Simulation summary

## rhombohedral W<sub>2</sub>MoSi<sub>5</sub>C<sub>8</sub> (R3m, no. 160)
HSE06 results
density of states within about 0.4 eV of the Fermi energy: 0.235 states/eV per atom

## monoclinic Pt<sub>5</sub>Ge (C2/m, no. 12), (110) face, t<sub>film</sub> = 8.9 Å
BEEF-vdW results
E<sub>vac</sub> − E<sub>F</sub>: 5.6 eV